Relaxed structures from a DFT study of P on B's site at the B core of the 30° Shockley partial in BP (F-43m)

They can include metastable forms and reference structures, such as a clean host or a free molecule. Learned potentials proposed many of the starting structures, and made any amorphous part.

The defect in the perfect supercell (B287P289, charge -2), relaxed in r2SCAN:
576
Lattice="16.6672 -15.714 0 16.6672 15.714 0 0 0 12.8304" pbc="T T T"
P 16.668 -13.749 0
B 18.519 -13.095 0.001
P 12.964 -11.129 0
P 18.518 -11.131 0.001
B 14.816 -10.475 0
B 20.369 -10.478 0.001
P 9.26 -8.511 0
P 14.815 -8.512 0
P 20.366 -8.514 0.003
B 11.111 -7.857 0
B 16.665 -7.857 0
B 22.216 -7.861 0.005
P 11.111 -5.893 0
P 16.664 -5.893 0.001
P 22.196 -5.895 0.012
B 7.409 -5.238 0
B 12.962 -5.239 0
B 18.514 -5.238 0.002
B 24.035 -5.23 0.03
P 7.409 -3.274 0
P 12.963 -3.275 0
P 18.517 -3.274 0.001
P 24.066 -3.268 0.004
P 29.638 -3.272 0.001
B 3.705 -2.619 0
B 9.26 -2.62 0
B 14.814 -2.621 0
B 20.367 -2.618 0.001
B 25.908 -2.589 0.027
P 3.705 -0.656 0
P 9.26 -0.656 0
P 14.816 -0.657 0
P 20.369 -0.653 0.001
P 31.486 -0.652 0.001
P 25.919 -0.631 0.007
B 0.002 0 0
B 5.556 -0.001 0.001
B 11.112 -0.002 0
B 16.667 -0.001 0
B 22.22 0.003 0
B 27.78 0.006 0.002
P 5.555 1.962 0
P 11.113 1.962 0.001
P 16.668 1.963 0
P 22.221 1.967 0
P 27.779 1.969 0.001
B 7.407 2.616 0.001
B 12.965 2.614 0
B 18.519 2.619 0
B 24.073 2.623 0
B 29.632 2.621 0
P 7.406 4.579 0.002
P 12.968 4.577 0.002
P 18.52 4.583 0
P 24.074 4.586 0
B 9.259 5.232 0.002
B 14.818 5.235 0.001
B 20.372 5.239 0
B 25.926 5.239 0
P 9.258 7.194 0.003
P 14.821 7.198 0.001
P 20.373 7.203 0
B 11.121 7.812 0.014
B 16.671 7.856 0.001
B 22.224 7.858 0
P 16.675 9.819 0.002
P 22.225 9.822 0
B 13.008 10.481 0.013
B 18.524 10.476 0.001
P 18.521 12.44 0
B 14.822 13.097 0.001
P 11.23 9.737 0.186
B 15.741 -13.095 1.604
P 15.74 -11.13 1.604
P 21.296 -11.131 1.605
B 12.036 -10.475 1.603
B 17.591 -10.476 1.605
P 12.036 -8.511 1.604
P 17.589 -8.512 1.605
P 23.145 -8.514 1.607
B 8.333 -7.856 1.603
B 13.888 -7.857 1.604
B 19.441 -7.857 1.606
P 8.334 -5.892 1.603
P 13.887 -5.893 1.604
P 19.433 -5.893 1.609
P 24.996 -5.894 1.61
B 10.185 -5.238 1.603
B 15.738 -5.239 1.605
B 21.278 -5.236 1.615
B 26.845 -5.233 1.638
P 4.631 -3.273 1.604
P 10.185 -3.274 1.604
P 15.739 -3.275 1.604
P 21.29 -3.272 1.606
P 26.852 -3.271 1.606
B 6.482 -2.619 1.604
B 12.037 -2.62 1.604
B 17.591 -2.62 1.605
B 23.143 -2.615 1.607
B 28.706 -2.617 1.604
P 0.928 -0.654 1.604
P 6.482 -0.655 1.604
P 12.037 -0.657 1.604
P 17.592 -0.656 1.604
P 28.706 -0.651 1.605
P 23.145 -0.65 1.605
B 2.779 0 1.605
B 8.334 -0.002 1.605
B 13.89 -0.003 1.604
B 19.444 0.001 1.605
B 24.993 0.015 1.611
B 30.557 0 1.604
P 2.778 1.965 1.604
P 8.334 1.962 1.605
P 13.891 1.96 1.605
P 19.445 1.965 1.604
P 24.997 1.975 1.607
P 30.556 1.965 1.603
B 4.63 2.618 1.605
B 10.186 2.615 1.605
B 15.742 2.617 1.604
B 21.296 2.621 1.604
B 26.851 2.622 1.605
P 10.186 4.577 1.607
P 15.744 4.581 1.605
P 21.297 4.585 1.604
P 26.852 4.586 1.604
B 6.481 5.236 1.605
B 12.044 5.218 1.611
B 17.595 5.237 1.604
B 23.148 5.241 1.604
P 12.049 7.179 1.619
P 17.597 7.202 1.605
P 23.149 7.205 1.604
B 8.332 7.854 1.606
B 13.897 7.85 1.606
B 19.448 7.857 1.604
P 13.914 9.816 1.618
P 19.45 9.822 1.604
B 15.76 10.476 1.611
B 21.299 10.477 1.604
P 15.747 12.441 1.606
B 17.596 13.095 1.604
P 16.668 -13.75 3.208
B 18.519 -13.095 3.208
P 12.963 -11.131 3.208
P 18.519 -11.131 3.208
B 14.814 -10.476 3.208
B 20.37 -10.476 3.208
P 9.259 -8.51 3.207
P 14.814 -8.512 3.208
P 20.369 -8.512 3.208
B 11.111 -7.857 3.207
B 16.664 -7.858 3.209
B 22.22 -7.857 3.209
P 11.111 -5.893 3.207
P 16.662 -5.894 3.21
P 22.216 -5.893 3.21
B 7.41 -5.238 3.207
B 12.961 -5.239 3.208
B 18.51 -5.239 3.211
B 24.07 -5.237 3.21
P 7.409 -3.274 3.208
P 12.963 -3.275 3.208
P 18.515 -3.274 3.209
P 24.072 -3.272 3.207
P 29.633 -3.272 3.209
B 3.707 -2.619 3.208
B 9.26 -2.62 3.208
B 14.814 -2.621 3.208
B 20.367 -2.618 3.209
B 25.924 -2.615 3.208
P 3.706 -0.655 3.208
P 9.261 -0.657 3.208
P 14.815 -0.658 3.208
P 20.368 -0.653 3.209
P 31.484 -0.655 3.207
P 25.925 -0.649 3.208
B 0.002 0 3.208
B 5.557 0 3.208
B 11.112 -0.003 3.208
B 16.666 -0.002 3.208
B 22.22 0.003 3.209
B 27.778 0.002 3.207
P 5.557 1.964 3.208
P 11.113 1.961 3.209
P 16.668 1.963 3.208
P 22.221 1.968 3.208
P 27.777 1.966 3.207
B 7.408 2.617 3.209
B 12.966 2.611 3.211
B 18.519 2.619 3.208
B 24.072 2.627 3.209
B 29.63 2.619 3.207
P 7.408 4.582 3.208
P 12.968 4.572 3.212
P 18.52 4.583 3.208
P 24.073 4.588 3.209
B 9.26 5.235 3.209
B 14.818 5.234 3.21
B 20.372 5.24 3.208
B 25.926 5.24 3.208
P 9.259 7.199 3.211
P 14.821 7.198 3.21
P 20.373 7.203 3.207
B 11.111 7.851 3.211
B 16.673 7.856 3.209
B 22.225 7.859 3.207
P 11.115 9.817 3.222
P 16.679 9.821 3.212
P 22.226 9.822 3.207
B 12.968 10.478 3.21
B 18.528 10.476 3.21
P 18.523 12.44 3.208
B 14.818 13.095 3.208
B 15.741 -13.095 4.811
P 15.74 -11.131 4.811
P 21.296 -11.131 4.812
B 12.036 -10.475 4.811
B 17.592 -10.476 4.811
P 12.035 -8.511 4.811
P 17.591 -8.512 4.812
P 23.147 -8.511 4.813
B 8.333 -7.855 4.811
B 13.887 -7.857 4.811
B 19.442 -7.857 4.812
P 8.334 -5.892 4.811
P 13.885 -5.893 4.812
P 19.44 -5.893 4.812
P 24.998 -5.894 4.812
B 10.185 -5.238 4.811
B 15.735 -5.239 4.812
B 21.293 -5.237 4.812
B 26.849 -5.235 4.811
P 4.632 -3.273 4.811
P 10.185 -3.275 4.812
P 15.738 -3.276 4.812
P 21.294 -3.273 4.812
P 26.854 -3.271 4.811
B 6.483 -2.619 4.812
B 12.037 -2.621 4.812
B 17.59 -2.619 4.812
B 23.145 -2.617 4.811
B 28.704 -2.617 4.81
P 0.927 -0.654 4.811
P 6.483 -0.655 4.812
P 12.038 -0.658 4.812
P 17.592 -0.656 4.812
P 23.147 -0.653 4.811
P 28.704 -0.653 4.81
B 2.779 0 4.811
B 8.335 -0.001 4.812
B 13.891 -0.005 4.812
B 19.442 0.001 4.812
B 24.998 0.004 4.81
B 30.556 0 4.811
P 2.778 1.965 4.812
P 8.334 1.963 4.812
P 13.893 1.956 4.812
P 19.445 1.965 4.812
P 24.999 1.969 4.811
P 30.556 1.965 4.811
B 4.63 2.619 4.812
B 10.187 2.616 4.812
B 15.743 2.615 4.812
B 21.295 2.622 4.811
B 26.851 2.621 4.81
P 10.187 4.581 4.813
P 15.745 4.579 4.812
P 21.297 4.586 4.811
P 26.851 4.585 4.811
B 6.482 5.238 4.812
B 12.04 5.231 4.813
B 17.596 5.237 4.812
B 23.147 5.244 4.811
P 12.041 7.196 4.812
P 17.599 7.201 4.811
P 23.149 7.206 4.811
B 8.332 7.856 4.813
B 13.893 7.855 4.812
B 19.449 7.857 4.811
P 13.897 9.821 4.811
P 19.454 9.822 4.811
B 15.748 10.476 4.811
B 21.302 10.477 4.811
P 15.745 12.44 4.811
B 17.596 13.095 4.811
P 16.668 -13.75 6.415
B 18.52 -13.095 6.415
P 12.963 -11.13 6.414
P 18.52 -11.131 6.415
B 14.814 -10.476 6.415
B 20.37 -10.476 6.415
P 9.259 -8.51 6.415
P 14.814 -8.512 6.415
P 20.37 -8.512 6.416
B 11.111 -7.857 6.415
B 16.664 -7.858 6.415
B 22.221 -7.857 6.416
P 11.111 -5.893 6.415
P 16.662 -5.894 6.413
P 22.217 -5.893 6.415
B 7.41 -5.238 6.416
B 12.961 -5.239 6.415
B 18.511 -5.239 6.413
B 24.069 -5.237 6.414
P 7.409 -3.274 6.415
P 12.963 -3.275 6.415
P 18.515 -3.274 6.415
P 24.072 -3.271 6.416
P 29.633 -3.272 6.413
B 3.707 -2.619 6.415
B 9.26 -2.62 6.415
B 14.814 -2.621 6.416
B 20.366 -2.618 6.414
B 25.924 -2.614 6.412
P 3.706 -0.655 6.415
P 9.261 -0.656 6.415
P 14.815 -0.658 6.416
P 20.368 -0.653 6.414
P 31.484 -0.654 6.415
P 25.924 -0.649 6.413
B 0.002 0.001 6.415
B 5.557 0 6.415
B 11.112 -0.003 6.415
B 16.666 -0.002 6.416
B 22.22 0.003 6.414
B 27.778 0.003 6.414
P 5.557 1.964 6.415
P 11.113 1.961 6.415
P 16.668 1.963 6.416
P 22.221 1.968 6.414
P 27.778 1.966 6.414
B 7.408 2.618 6.415
B 12.966 2.612 6.414
B 18.519 2.619 6.416
B 24.072 2.627 6.412
B 29.63 2.62 6.415
P 7.409 4.582 6.416
P 12.968 4.574 6.412
P 18.52 4.583 6.416
P 24.073 4.589 6.413
B 9.26 5.236 6.416
B 14.819 5.234 6.415
B 20.372 5.24 6.415
B 25.926 5.241 6.414
P 9.259 7.2 6.415
P 14.821 7.199 6.414
P 20.373 7.204 6.415
B 11.111 7.852 6.414
B 16.673 7.856 6.414
B 22.224 7.859 6.415
P 11.117 9.819 6.402
P 16.679 9.821 6.411
P 22.226 9.822 6.416
B 12.969 10.478 6.413
B 18.528 10.476 6.413
P 18.523 12.44 6.414
B 14.819 13.096 6.415
B 15.741 -13.094 8.018
P 15.74 -11.13 8.019
P 21.297 -11.131 8.02
B 12.036 -10.475 8.018
B 17.592 -10.476 8.019
P 12.036 -8.511 8.019
P 17.59 -8.512 8.019
P 23.146 -8.513 8.018
B 8.333 -7.856 8.019
B 13.888 -7.857 8.019
B 19.441 -7.857 8.018
P 8.334 -5.892 8.019
P 13.887 -5.893 8.019
P 19.433 -5.893 8.015
P 24.997 -5.893 8.017
B 10.185 -5.238 8.019
B 15.739 -5.239 8.019
B 21.279 -5.237 8.011
B 26.844 -5.231 7.987
P 4.631 -3.273 8.019
P 10.185 -3.274 8.02
P 15.74 -3.275 8.019
P 21.29 -3.272 8.017
P 26.852 -3.268 8.011
B 6.482 -2.619 8.019
B 12.037 -2.621 8.019
B 17.591 -2.62 8.019
B 23.142 -2.615 8.016
B 28.707 -2.616 8.016
P 0.928 -0.653 8.018
P 6.482 -0.655 8.019
P 12.038 -0.657 8.02
P 17.593 -0.656 8.019
P 23.145 -0.649 8.016
P 28.706 -0.65 8.016
B 2.779 0.001 8.019
B 8.334 -0.002 8.019
B 13.89 -0.003 8.019
B 19.443 0 8.019
B 24.992 0.017 8.008
B 30.558 0.001 8.018
P 2.778 1.965 8.019
P 8.334 1.962 8.02
P 13.891 1.96 8.019
P 19.445 1.965 8.019
P 24.996 1.976 8.014
P 30.556 1.966 8.018
B 4.63 2.619 8.019
B 10.187 2.616 8.019
B 15.743 2.617 8.02
B 21.296 2.621 8.018
B 26.851 2.623 8.017
P 10.187 4.578 8.018
P 15.744 4.581 8.019
P 21.297 4.585 8.018
P 26.851 4.587 8.018
B 6.482 5.237 8.02
B 12.044 5.221 8.014
B 17.595 5.237 8.019
B 23.148 5.241 8.018
P 12.05 7.182 8.006
P 17.597 7.202 8.019
P 23.149 7.205 8.019
B 8.332 7.855 8.019
B 13.898 7.852 8.018
B 19.448 7.857 8.019
P 13.915 9.818 8.005
P 19.449 9.821 8.018
B 15.762 10.477 8.012
B 21.299 10.477 8.019
P 15.747 12.441 8.016
B 17.597 13.096 8.018
P 11.227 9.745 9.442
P 16.669 -13.749 9.622
B 18.519 -13.095 9.623
P 12.964 -11.129 9.622
P 18.519 -11.131 9.623
B 14.815 -10.475 9.622
B 20.369 -10.478 9.623
P 9.259 -8.511 9.623
P 14.815 -8.512 9.622
P 20.367 -8.514 9.622
B 11.111 -7.857 9.623
B 16.666 -7.857 9.623
B 22.218 -7.86 9.62
P 11.111 -5.893 9.623
P 16.665 -5.893 9.623
P 22.196 -5.894 9.614
B 7.409 -5.238 9.623
B 12.962 -5.239 9.623
B 18.514 -5.238 9.622
B 24.036 -5.23 9.595
P 7.409 -3.274 9.623
P 12.963 -3.275 9.623
P 18.517 -3.274 9.623
P 24.065 -3.268 9.618
P 29.64 -3.269 9.619
B 3.705 -2.619 9.623
B 9.26 -2.62 9.623
B 14.815 -2.621 9.623
B 20.367 -2.618 9.623
B 25.906 -2.586 9.592
P 3.705 -0.656 9.623
P 9.261 -0.656 9.623
P 14.816 -0.657 9.623
P 20.369 -0.654 9.622
P 31.486 -0.651 9.621
P 25.919 -0.629 9.611
B 0.003 0.001 9.622
B 5.556 -0.001 9.623
B 11.112 -0.002 9.623
B 16.667 -0.001 9.623
B 22.22 0.003 9.622
B 27.78 0.007 9.618
P 5.556 1.963 9.623
P 11.113 1.962 9.623
P 16.668 1.963 9.623
P 22.221 1.967 9.622
P 27.779 1.969 9.62
B 7.408 2.617 9.623
B 12.965 2.614 9.623
B 18.519 2.619 9.623
B 24.073 2.624 9.621
B 29.632 2.622 9.622
P 7.406 4.579 9.622
P 12.968 4.577 9.623
P 18.52 4.583 9.623
P 24.074 4.587 9.622
B 9.26 5.233 9.623
B 14.818 5.235 9.623
B 20.372 5.239 9.623
B 25.926 5.239 9.622
P 9.26 7.197 9.623
P 14.821 7.199 9.623
P 20.372 7.203 9.623
B 11.12 7.816 9.613
B 16.672 7.856 9.623
B 22.224 7.858 9.623
P 16.675 9.82 9.622
P 22.225 9.822 9.623
B 13.009 10.483 9.611
B 18.524 10.476 9.623
P 18.522 12.44 9.623
B 14.822 13.098 9.621
B 15.744 -13.09 11.226
P 15.742 -11.128 11.226
P 21.29 -11.138 11.227
B 12.037 -10.475 11.226
B 17.594 -10.474 11.227
P 12.036 -8.511 11.226
P 17.592 -8.51 11.227
P 23.13 -8.53 11.229
B 8.333 -7.856 11.226
B 13.888 -7.857 11.226
B 19.443 -7.856 11.227
P 24.757 -5.975 11.228
P 8.334 -5.892 11.227
P 13.887 -5.893 11.227
P 19.438 -5.892 11.228
B 10.185 -5.238 11.227
B 15.739 -5.239 11.227
B 21.288 -5.235 11.228
P 26.852 -5.243 11.23
P 4.631 -3.273 11.227
P 10.185 -3.274 11.227
P 15.74 -3.275 11.227
P 21.291 -3.271 11.227
P 26.851 -3.023 11.222
B 6.482 -2.619 11.227
B 12.037 -2.62 11.227
B 17.592 -2.62 11.227
B 23.144 -2.616 11.226
B 28.738 -2.59 11.225
P 0.926 -0.655 11.227
P 6.482 -0.655 11.227
P 12.038 -0.656 11.227
P 17.593 -0.655 11.227
P 23.145 -0.65 11.226
P 28.716 -0.632 11.225
B 2.777 -0.002 11.226
B 8.334 -0.001 11.227
B 13.89 -0.003 11.227
B 19.444 0 11.227
B 24.995 0.007 11.225
B 30.569 0.013 11.226
P 2.776 1.962 11.227
P 8.334 1.963 11.227
P 13.891 1.96 11.227
P 19.445 1.964 11.226
P 24.997 1.971 11.225
P 30.561 1.973 11.226
B 4.626 2.615 11.227
B 10.187 2.616 11.227
B 15.743 2.616 11.227
B 21.296 2.62 11.226
B 26.851 2.621 11.226
P 10.187 4.581 11.227
P 15.744 4.581 11.227
P 21.297 4.585 11.226
P 26.852 4.585 11.226
B 6.473 5.222 11.227
B 12.042 5.23 11.227
B 17.595 5.237 11.227
B 23.148 5.24 11.226
P 12.044 7.191 11.227
P 17.596 7.202 11.227
P 23.149 7.204 11.226
B 8.315 7.816 11.228
B 13.896 7.852 11.227
B 19.447 7.857 11.227
P 13.903 9.819 11.227
P 19.449 9.822 11.227
B 15.751 10.475 11.227
B 21.299 10.476 11.227
P 15.744 12.44 11.226
B 17.596 13.095 11.227
